DFT results

TASK run on interstitial H near SiO₂ on the (0001)/(000-1) faces of 4H-SiC, model 3, SiO₂/4H-SiC(0001) Si-face interface 1, 5.0 Å into the amorphous SiO₂, neighbours 1 O at q = +1 and 1 Si at q = -1 (remark: one site in one model; a metastable level in HSE06; the same calculation in HSE06 missed its lab check) finished: ε(+1/0) − E_VBM, 4H-SiC = 1.98 eV, ε(0/-1) − E_VBM, 4H-SiC = 1.30 eV
GGA-PBEsol run on Pt at the coincidence interface of Ru(0001) with Ti-terminated TiN(111), one solute atom per 1.01 nm², matched at 16:13 surface cells, rotated by 13.9°, TiN strained by 0.3% and 0.3% (remark: the same calculation in r2SCAN missed its lab check; an idealized interface, with no sites tried inside the TiN; the conductor would break within itself first) finished: ΔW_sep per solute atom (Rice-Wang), solute on the Ru fracture surface, negative for embrittlement = 0.01 eV
r²SCAN run on amorphous oxide of In and Zn in the atomic ratio 2:1, O atom (bonded to 2 In and 2 Zn; 3.15 Å from the defect) at interstitial H (charge -1; as H on metal; nearest metals Zn at 1.7 Å, In at 2.0 Å, Zn at 2.5 Å, In at 3.1 Å and In at 3.3 Å) (remark: not checked against measurements; a learned potential made the glass; usually not the lowest form at this charge; includes a lasting rearrangement of the glass; without the cell's charged background, about 0.2 eV higher per unit of positive charge; with the core hole its sign may differ) finished: initial-state O 1s core-level binding energy shift relative to the O average in the defect-free film = -0.30 eV, initial-state ΔBE(O 1s) vs. the same atom without the defect = -0.06 eV
DD-r²SCAN run on monoclinic HfO₂ [P2₁/c, No. 14], vacant Hf site next to a vacant O site, on O bonded to 3 Hf at 2.08 Å on average, magnetization 2 μB per cell at charge +2 and 1 μB per cell at charge +1 (remark: from an extrapolated curve; such values missed their lab check) finished: structural relaxation energy of the q = +2 state from the atomic positions of the q = +1 state = 1.28 eV, dimensionless Huang–Rhys coupling constant S for the defect relaxing in charge state +2 from its charge +1 geometry = 37
PBEsol on r²SCAN geometries run on ZrSi₂ [Cmcm, No. 63], Re on the Si site, lowest-energy inequivalent site (remark: not checked against measurements) finished: solution energy of Re relative to bulk Re and bulk Si = 2.44 eV
r²SCAN run on NiSi₂ [Fm3̄m, No. 225], interstitial Fe diffusion finished: QB(Fe, TS) from Bader charge analysis = -0.07 e, μ(Fe) at the transition state = 2.03 μ_B, relaxation volume at the saddle point = 13.7 Å^3, shortest Fe–Si separation in the transition-state geometry = 2.19 Å, shortest Fe–Ni separation in the transition-state geometry = 2.39 Å
r²SCAN run on amorphous In-Ga-Zn-O (In:Ga:Zn = 2:3:1), O atom (bonded to 3 Ga and 1 Zn; 3.61 Å from the defect) at an O vacancy with one H 2.9 Å away (charge -1; as H on metal; the missing O was bonded to 1 In and 2 Ga; the metals nearest to the vacant site are Ga at 1.4 Å, Ga at 1.6 Å, In at 2.2 Å, Ga at 2.8 Å and Ga at 3.5 Å) (remark: not checked against measurements; a learned potential made the glass; metals trap two of the electrons, and in HSE06 such forms are almost never as stable as charge +1; without the cell's charged background, about 0.2 eV higher per unit of positive charge; with the core hole its sign may differ) finished: initial-state O 1s core-level binding energy shift relative to the O average in the defect-free film = 0.30 eV, initial-state ΔBE(O 1s) vs. the same atom without the defect = -0.09 eV
r²SCAN + one-dimensional multiphonon theory with HSE06 coupling run on quartz (SiO₂) [P3₂21, No. 154], Al on the Si site next to Sn on the Si site, total spin moment of 2 μB in the +1 charge state and 1 μB in the 0 charge state, with a metastable structure in the 0 charge state (remark: one charge would lose its carrier to a band; depends on the cell's size; such values missed their lab check badly, and real capture can be far faster) finished: direct multiphonon-emission cross section for valence-band hole capture at room temperature, q = 0 = 1.3e-19 cm²
r²SCAN run on amorphous oxide of In and Zn in the atomic ratio 1:1, O atom (bonded to 3 In and 2 Zn; to 3 In without the defect; 3.49 Å from the defect) at an O vacancy with one H 4.1 Å away (charge -1; as H on metal; the missing O was bonded to 2 In and 2 Zn; the metals nearest to the vacant site are Zn at 1.6 Å, In at 1.8 Å, In at 2.5 Å, In at 3.1 Å and Zn at 3.3 Å) (remark: such values missed their lab check; a learned potential made the glass; metals trap two of the electrons, and in HSE06 such forms are almost never as stable as charge +1) finished: nuclear quadrupole coupling constant C_Q of ¹⁷O = -0.51 MHz, quadrupole asymmetry parameter η = 0.66
r²SCAN+rVV10 run on a-ZrSiO₄, reaction Si-O + H2 → Si-H + H-O of one molecule with one Si-O bond, final state for a typical Si–O bond (1.67 Å), Si coordinated by 4 O, leaving O coordinated by 1 Si and 2 Zr, angles to the bond 126° and 129° (remark: a learned potential made the glass) finished: Si–O distance for the scissile bond (attacked to departing atom) = 2.88 Å, distance from the molecule-derived attacking H to the attacked Si site = 1.49 Å, d(H_attacking–H_transferred) = 1.17 Å, interatomic distance between the departing O and the migrating H = 1.01 Å
r²SCAN run on sinoite (Si₂N₂O), Al on the Si site next to a vacant N site, energetically preferred configuration in each charge state (remark: not checked against measurements) finished: lowest eigenvalue of the elastic dipole tensor in charge state 0 (positive for lattice expansion) = -6.1 eV, P2 (q = 0), elastic dipole tensor eigenvalue with P1 ≤ P2 ≤ P3 (positive for expansion) = -0.1 eV, elastic dipole tensor, max. principal value (q = 0, > 0 for expansion) = 5.4 eV
harmonic transition-state theory on RPBE//rev-vdW-DF2 run on reaction Co(CO)₃(NO)* → Co(CO)₂(NO)* + CO* on the Co/Si termination of CoSi(100) precovered by Cl at 6.8 per nm², surface cell area 1.17 nm² (remark: the surface itself rearranges; the layer rearranges into a higher form than its reference, and a lower one may exist; may be too fast, as any rise to the separated fragments isn't counted) finished: base-10 logarithm of the reaction probability per incident gas molecule at 300 °C, if not blocked by the layer = -27.3
HSE06-D3(BJ)//r²SCAN+rVV10 run on sixfold-coordinated site on ScF₃(100), reaction Sc* + 3 F* + 3 H(Me2amd)(g) → Sc vacancy + Sc(Me2amd)3(g) + 3 HF(g) (Me2amd = N,N'-dimethylacetamidinate) at a top Sc atom (originally bonded to 6 F), 1.62 nm² surface cell (remark: r2SCAN+rVV10 missed its lab check on which materials etch; includes a rearrangement of the surface; the vacancy's form may be peculiar to r2SCAN+rVV10) finished: overall reaction energy per atom removed = 5.95 eV
HSE06 (relaxed in HSE06) + transition-state theory with r²SCAN prefactors run on H₂ interstitial in amorphous Ga-Zn oxide with a cation ratio of Ga:Zn = 1:5, void-adjacent site average (remark: a learned potential made the glass; not checked against measurements) finished: log10 of the lowest-barrier hop rate per second for H₂ migration, charge 0, at 100 °C = 0.3, log10 of the lowest-barrier hop rate per second for H₂ migration, charge 0, at 250 °C = 3.7, log10 of the lowest-barrier hop rate per second for H₂ migration, charge 0, at 400 °C = 5.6
harmonic transition-state theory on rev-vdW-DF2 run on CCO(a) → CO(a) + C(a), RuAl(110), Al/Ru termination (remark: this method missed its lab check on barriers) finished: log10(k1/s⁻¹), forward step, T = 200 °C = 9.4, log10(k1/s⁻¹), forward step, T = 300 °C = 10.1, log10(k1/s⁻¹), forward step, T = 400 °C = 10.5, 300 °C reverse rate constant per site at unit coverages, log10(k/s⁻¹) = -0.6
optB88-vdW//rev-vdW-DF2 run on the reaction AlH(CH3)2* → Al(CH3)2* + H* on Al/Ni-terminated NiAl(110) precovered with 3.2 PF3 per nm², 0.94 nm² cell (remark: this method puts whole depositions too far uphill) finished: ΔE_rxn (species adsorbed separately) = -0.07 eV